## a-InGaZnO4 (cooling rate 3 K/ps), In atom (with a share of the trapped electrons; neighbours O at 2.09, 2.31, 2.35 and 2.45 Å; nearest metal Ga at 2.82 Å; 1.87 Å from the defect) at an O vacancy (charge 0; the missing O was bonded to 1 In and 2 Ga; nearest metals Ga at 1.7 Å, In at 1.9 Å, Ga at 2.4 Å, In at 3.3 Å and Ga at 3.4 Å)
HSE06 ΔSCF on r2SCAN geometries results
remark: not checked against measurements; a learned potential made the glass
ΔEB(In 3d) with respect to the pristine-film In average: -0.02 eV